[HSE06 hybrid DFT] InAl2N3 (P-3m1, no. 164), +2% strain applied along the [1-100] axis: calculated smallest direct gap = 4.018 eV